DFT results

Calculations on triclinic copper tungstate (P-1) (+0.5% uniaxial strain along [010]) with MACE-MPA-0 (machine-learned potential) yield a ΔE vs. the undeformed cell of 0.121 meV atom⁻¹ and a uniaxial normal stress (compression negative) of 0.655 GPa.
Calculations on Bi3TiAl2O9 (P4/mmm) with SCAN (remark: doubtful: it includes the strain energy of another functional's geometry) yield a formation enthalpy of -2.21 eV/atom.
With PBE, we obtain for rhombohedral Zr3Mn3Bi2 (R32) (on the lattice of Zr3Mo3Bi2) an average DOS within approximately ±0.2 eV of the Fermi level of 1.132 states/eV per atom, a spin polarization near the Fermi level of -18.93 % and a maximum site-projected spin moment of 2.845 Bohr magnetons.
With PBEsol, we obtain for B2 AuZn (Pm-3m) (at 10 GPa) a lattice parameter along the a axis of 3.064 Å, a ρ_calc of 15.15 g/cm³, an average distance from each atom to its closest neighbor of 2.653 Å, a shortest center-to-vertex distance in the Zn coordination polyhedron of 2.653 Å, a longest Zn–X distance (X = first-shell neighbor) of 2.653 Å and a volumetric change of -5.701 %. In the lab, AuZn (Pm-3m) at ambient pressure shows a = 3.151 Å (single crystal, 286 K, X-ray diffraction).
With rev-vdW-DF2, we obtain for tetragonal MgGeO2 (P4mm) an electron band mass of 0.72 mₑ.
Calculations on tetragonal Li2BaTa2O7 (I4/mmm) (+1.5% uniaxial strain along [110]) with PBE0@PBE yield a computed direct band gap of 5.002 eV.
With PBE, we obtain for Al3P2As (P3m1) a directional harmonic mean hole mass ⟨1/m_h*⟩⁻¹ of 0.307 mₑ.
With GLLB-SC, we obtain for cubic CsSnBr3 (Pm-3m) (-1% uniaxial strain along [110]) a directional harmonic mean hole mass ⟨1/m_h*⟩⁻¹ of 0.104 mₑ.